First-principles data

AlSc2Ga3N6 in P3m1, uniaxial ε_[0001] = +2%, ε_⊥ = 0 / DFT (PBEsol) / calculated band gap 1.3 eV
Co3Cu3Cd2N2 in P-4m2, +1.6% biaxial strain in the (001) plane / HSE03 / calculated band gap 0.0 eV
ordered InP0.5As0.5 in R3m / PBE0 / calculated band gap 1.2 eV
MgTaNbO6 in P-421m, (001) in-plane biaxial strain of -3.6%, no out-of-plane cell relaxation / PBE0@PBE / calculated band gap 5.3 eV